| Compound | Symmetry | System | Functional | Result | measured |
|---|---|---|---|---|---|
| hexagonal Ni₃Sn | #194 | - | r²SCAN | ΔE_f -0.13 eV per atom | formation enthalpy = -24.6 kcal/mol (MgCd3 type, 298 K) |
| tetragonal In₂WO₆ | #136 | temperature: 300 | Boltzmann equation in PET-MAD, on a structure that the potential relaxed and DFT didn't | relative weight of the Wigner coherence term in κ_lat at 300 K (BTE with an ML interatomic potential) 4.46 %; four-phonon scattering fraction for heat-carrying phonons at 300 K (BTE, MLIP) 5.6 %; cutoff MFP giving half of the total lattice thermal conductivity at 300 K by the BTE with a machine-learned force field 34.3 nm; κ_ph(300 K) along a from Boltzmann transport with a machine-learned force field 12.64 W/m-K; MLIP-BTE κ_l ∥ b at 300 K 12.64 W/m-K; lattice thermal conductivity κ_L in the c direction at 300 K from the phonon BTE with a machine learning interatomic potential 11.11 W/m-K | - |
| BaGdO3 | R-3c | - | r²SCAN | volume 16.7 Å³/atom | - |
| trigonal AlSiP | #156 | temperature: 300, grain: 20 | Boltzmann equation in r²SCAN+rVV10 | lattice thermal conductivity (κ_xx + κ_yy + κ_zz)/3 at 300 K (r2SCAN, BTE) 89.55 W/m-K; lattice thermal conductivity along the least conductive direction at 300 K (BTE, r2SCAN) 81.40 W/m-K; r2SCAN Boltzmann-transport lattice thermal conductivity anisotropy (highest/lowest direction) at 300 K 1.15; r2SCAN BTE mode-averaged phonon linewidth normalized by frequency at 300 K 0.32 %; relative coherence contribution to the lattice thermal conductivity at 300 K (BTE, r2SCAN) 0.32 %; direction-averaged lattice thermal conductivity κ_L for 20 nm grains at 300 K from dispersion-corrected r2SCAN 12.65 W/m-K | - |
| LiNbCoIn | F-43m | - | r²SCAN | calculated density 7.90 g cm⁻³; energy relative to competing phases 117 meV per atom | - |
| zincblende Sn₀.₅Si₀.₅ | - | temperature: 300 | HSE | κ_L along c at 300 K (HSE06, phonon BTE) 88.12 W/m-K; κ_L enhancement of the isotopically pure crystal over natural abundance at 300 K in HSE06 31.7 % | - |
| Ga(SeO4)F | C2/c | - | G0W0 with spin-orbit coupling | computed band-gap energy 6.47 eV | - |
| tetragonal Ho₈Bi₃O₈Te | #123 | - | r²SCAN, for the best-conducting or the mean polarisation | lowest plasmon resonance energy (max-conductivity or avg. polarization) 2.07 eV | - |
| trigonal AlSiS₃ | #162 | - | HSE | computed direct gap E_g^dir 3.24 eV | - |
| monoclinic Y₂O₂(O₂) | #12 | - | r²SCAN+rVV10 | G 45 GPa; elastic modulus (E) 123 GPa | - |
| orthorhombic InSbS₃ | #62 | carriers: electrons | HSE | smallest HSE06 direct gap between the first and second conduction bands near the band edge (up to 5 eV) 0.25 eV; limited electron density-of-states effective mass (HSE06) 0.96 m_e | - |
| tetragonal Ag₄MoO₄ | #82 | carriers: holes | HSE | smallest principal hole effective mass (HSE06) 0.09 m_e; m_h* in the heaviest direction (HSE06) 1.11 m_e; assured HSE06 hole DOS effective mass 0.62 m_e; HSE06 hole complexity factor 4.7; assured hole Fermi surface complexity factor (HSE06) 4.7; minimum same-k energy spacing between the topmost valence band and the next near the valence band maximum in HSE06 2.56 eV | - |
| monoclinic Pt₆SbAsTe₂ | #11 | (0 0 1) face | r²SCAN+D4 | work function Φ 4.50 eV | - |
| monoclinic Ni₅O₈ | #12 | - | r²SCAN+U | phonon mean free path at 50% cumulative lattice thermal conductivity at 300 K (BTE, r2SCAN+U) 130.9 nm; relative weight of four-phonon processes in the scattering of heat-conducting phonons at 300 K (r2SCAN+U Boltzmann transport) 2.6 % | - |
| trigonal Ag₂RhIrS₄ | #164 | (011̄3) face | r²SCAN | surface energy per unit area 0.86 J/m^2 | - |
| BaCaN4 | C2/m | (010) surface | LDA | work function Φ 2.32 eV | - |